Simulation summary

When monoclinic Ca₂InSbO₆ in C2/m, no. 12 ((100) biaxial strain, ε = -0.8%) is calculated with MACE-MPA-0 (machine-learned potential), the E_strained − E_unstrained is 1.433 meV atom⁻¹ and the mean in-plane normal stress in the tension-positive convention is -2.203 GPa. We ran r²SCAN on tetragonal HfV₃P₂ in I4mm, no. 107 ((110) biaxial strain, ε_∥ = +1.5%, ε_⊥ = 0) (remark: without LO-TO splitting) and found that its ω_max(Γ) is 402 cm^-1. When trigonal Hg₃Be₃Se₄Te₂ in P3m1, no. 156 is calculated with PBEsol, the Hill shear modulus is 21.24 GPa, the VRH-averaged elastic modulus E is 56.40 GPa, the C11 is 74.93 GPa, the C12 is 36.11 GPa, the C13 is 40.27 GPa and the C33 is 119.5 GPa. When orthorhombic Mn₂Fe₂InGa₃ in Fmmm, no. 69 is calculated with r²SCAN (remark: not the ground state; doubtful), the enthalpy of formation is -0.04 eV per atom. We ran HSE06 on rhombohedral Na₂SiTeO₆ in R3, no. 146 and found that its calculated E_gap is 5.26 eV. When tetragonal AgIn₄AlSe₈ in P-42m, no. 111 is calculated with PET-OMAD-S (machine-learned potential), the C44 is 18.23 GPa, the Voigt-Reuss-Hill Poisson ratio ν_VRH is 0.272, the longitudinal sound velocity v_l (polycrystalline) is 2.999 km/s, the v_t (polycrystal) is 1.679 km/s and the Debye characteristic temperature from elastic data is 184.7 K. We ran HSE06+D3(BJ) on tetragonal Cu₂Bi₂O₂SSe in P4mm, no. 99 (-2.4% uniaxial deformation along [001]) and found that its cell volume per atom is 15.7 A^3/atom. We ran optB88-vdW on rhombohedral CaCu₄Bi₂ in R-3m, no. 166 and found that its electronic DOS in a window of about ±0.2 eV centered on the Fermi energy is 0.313 states/eV per atom. We ran optB86b-vdW on Rh2In2Sn in P-3m1 (+3% biaxial strain in the (0001) plane) and found that its electronic DOS in a window of about ±0.2 eV centered on the Fermi energy is 0.544 states/eV per atom, its E_strained − E_unstrained is 22.68 meV atom⁻¹ and its mean in-plane normal stress in the tension-positive convention is 6.138 GPa. When tetragonal ZnHgS₂ in P-4m2, no. 115 is calculated with PBEsol, the κ_l,avg (300 K) is 3.524 W/m·K, the lattice thermal conductivity κ_⊥ (normal to c) at 300 K is 4.185 W/m·K, the c-axis κ_lat at 300 K is 2.203 W/m·K and the mean κ_lat of the monoisotopic crystal at T = 300 K is 3.602 W/m·K. When beta-molybdenum digermanide (+1.6% uniaxial deformation along [001]) is calculated with SevenNet-0 (machine-learned potential) (remark: without LO-TO splitting), the ω_max(Γ) is 208 cm^-1. When monoclinic MoW₃O₁₂ in Cm, no. 8 is calculated with PBEsol, the frequency of the highest optical mode at Γ in the computed cell is 1028 cm^-1. We ran LAK on tetragonal SrRuGe₃ in I4mm, no. 107 and found that its cell volume per atom is 21.0 A^3/atom. We ran HSE06 on orthorhombic YLu₃Zr₂P₆ in Amm2, no. 38 and found that its calculated E_gap is 0.00 eV. When AgGaSTe in I212121 is calculated with GW (G₀W₀@PBEsol), the calculated E_gap is 1.33 eV. We ran r2SCAN+D3(BJ) on tetragonal ZrNbGe₂Sb₂ in P4mm, no. 99 and found that its electronic DOS in a window of about ±0.2 eV centered on the Fermi energy is 0.275 states/eV per atom.